First-principles data

kiddcreekite Cu6SnWS8 was studied in r²SCAN (remark: signs depend on the cell's orientation), where its SHG coefficient d14 equals 13.4 pm/V.
Within r²SCAN, Zn3In2O6 in R3m (remark: signs depend on the cell's orientation) is found to have a SHG coefficient d33 of -12.0 pm/V, a SHG coefficient d31 of 3.13 pm/V and a SHG coefficient d22 of -2.08 pm/V.
Within r²SCAN, monoclinic BaAg2SiSe2S2 in C2 (remark: signs depend on the cell's orientation) is found to have a SHG coefficient d16 of -7.79 pm/V, a SHG coefficient d23 of 5.23 pm/V, a SHG coefficient d22 of -2.95 pm/V and a SHG coefficient d14 of 1.80 pm/V.
Within r²SCAN, orthorhombic YSi3N5 in P212121 (remark: signs depend on the cell's orientation) is found to have a SHG coefficient d14 of -1.16 pm/V.
beta-beryllium hydroxide was studied in r²SCAN (remark: signs depend on the cell's orientation), where its SHG coefficient d14 equals -0.40 pm/V.
orthorhombic Ag2AuPS4 in Fmm2 was studied in r²SCAN (remark: signs depend on the cell's orientation), where its SHG coefficient d32 equals 26.9 pm/V, its SHG coefficient d31 equals -10.9 pm/V and its SHG coefficient d33 equals -2.70 pm/V.
Within r²SCAN, monoclinic Ag3P11 in Cm (remark: signs depend on the cell's orientation) is found to have a SHG coefficient d32 of -38.8 pm/V, a SHG coefficient d33 of 33.8 pm/V, a SHG coefficient d11 of 12.5 pm/V, a SHG coefficient d12 of 9.55 pm/V, a SHG coefficient d13 of 4.32 pm/V and a SHG coefficient d31 of -3.69 pm/V.
MgTa2O6 in Pmn21 was studied in r²SCAN (remark: signs depend on the cell's orientation), where its SHG coefficient d33 equals 10.1 pm/V, its SHG coefficient d31 equals -1.26 pm/V and its SHG coefficient d32 equals 0.77 pm/V.
Within r²SCAN, orthorhombic lead aluminate in Ama2 (remark: signs depend on the cell's orientation) is found to have a SHG coefficient d33 of 3.35 pm/V, a SHG coefficient d32 of -0.90 pm/V and a SHG coefficient d31 of 0.29 pm/V.
Within r²SCAN, trigonal W2MoSe4S2 in P3m1 (remark: signs depend on the cell's orientation) is found to have a SHG coefficient d33 of -6.27 pm/V, a SHG coefficient d22 of -6.18 pm/V and a SHG coefficient d31 of 1.98 pm/V.
Within r²SCAN, trigonal ordered MgSe0.5S0.5 in P3m1 (remark: signs depend on the cell's orientation) is found to have a SHG coefficient d31 of 0.99 pm/V, a SHG coefficient d33 of -0.25 pm/V and a SHG coefficient d22 of 0.00 pm/V.
AsOF in P21 was studied in r²SCAN (remark: signs depend on the cell's orientation), where its SHG coefficient d23 equals -0.34 pm/V, its SHG coefficient d22 equals -0.18 pm/V, its SHG coefficient d16 equals 0.17 pm/V and its SHG coefficient d14 equals 0.17 pm/V.
Within r²SCAN, monoclinic KLiN2H4S2O6 in P21 (remark: signs depend on the cell's orientation) is found to have a SHG coefficient d14 of -0.16 pm/V, a SHG coefficient d22 of 0.15 pm/V, a SHG coefficient d16 of -0.15 pm/V and a SHG coefficient d23 of 0.09 pm/V.
monoclinic lithium scandium pyrophosphate in P21 was studied in r²SCAN (remark: signs depend on the cell's orientation), where its SHG coefficient d16 equals 0.74 pm/V, its SHG coefficient d22 equals -0.72 pm/V, its SHG coefficient d14 equals 0.37 pm/V and its SHG coefficient d23 equals -0.31 pm/V.
Within r²SCAN, Ba(PF6)2 in P1 (remark: signs depend on the cell's orientation) is found to have a SHG coefficient d22 of 0.41 pm/V, a SHG coefficient d16 of -0.32 pm/V, a SHG coefficient d14 of -0.17 pm/V, a SHG coefficient d23 of -0.04 pm/V, a SHG coefficient d31 of -0.01 pm/V and a SHG coefficient d33 of 0.01 pm/V.
Within r²SCAN, orthorhombic Ag2GeSeS2 in Cmc21 (remark: signs depend on the cell's orientation) is found to have a SHG coefficient d33 of 63.0 pm/V, a SHG coefficient d31 of -38.3 pm/V and a SHG coefficient d32 of -34.0 pm/V.
Within r²SCAN, tetragonal LaAgTa2O7 in I-4m2 (remark: signs depend on the cell's orientation) is found to have a SHG coefficient d31 of -1.48 pm/V.
Within r²SCAN, Hf2(AsO4)2(SO4) in Cc (remark: signs depend on the cell's orientation) is found to have a SHG coefficient d11 of 0.29 pm/V, a SHG coefficient d12 of -0.18 pm/V, a SHG coefficient d13 of 0.13 pm/V, a SHG coefficient d31 of 0.11 pm/V, a SHG coefficient d32 of -0.09 pm/V and a SHG coefficient d33 of 0.02 pm/V.
orthorhombic In2Te2S in Imm2 was studied in r²SCAN (remark: signs depend on the cell's orientation), where its SHG coefficient d31 equals -72.8 pm/V, its SHG coefficient d32 equals 55.1 pm/V and its SHG coefficient d33 equals -27.5 pm/V.
hexagonal SrSnSi3O9 in P-6c2 was studied in r²SCAN (remark: signs depend on the cell's orientation), where its SHG coefficient d22 equals 0.57 pm/V.
La3NbO7 in C2221 was studied in r²SCAN (remark: signs depend on the cell's orientation), where its SHG coefficient d14 equals 0.03 pm/V.
Within r²SCAN, monoclinic ordered RuSb0.5As1.5 in Pm (remark: signs depend on the cell's orientation) is found to have a SHG coefficient d11 of 91.8 pm/V, a SHG coefficient d31 of 33.0 pm/V, a SHG coefficient d13 of -32.1 pm/V, a SHG coefficient d32 of 26.6 pm/V, a SHG coefficient d33 of 25.7 pm/V and a SHG coefficient d12 of -12.2 pm/V.
Within r²SCAN, rhombohedral NaSr3Be3(BO3)3F4 in R3m (remark: signs depend on the cell's orientation) is found to have a SHG coefficient d22 of 1.18 pm/V, a SHG coefficient d33 of 0.45 pm/V and a SHG coefficient d31 of -0.02 pm/V.
Within r²SCAN, monoclinic Rb2Ca2Si3O9 in Pc (remark: signs depend on the cell's orientation) is found to have a SHG coefficient d32 of -0.77 pm/V, a SHG coefficient d33 of 0.50 pm/V, a SHG coefficient d31 of 0.16 pm/V, a SHG coefficient d11 of 0.13 pm/V, a SHG coefficient d13 of 0.12 pm/V and a SHG coefficient d12 of 0.00 pm/V.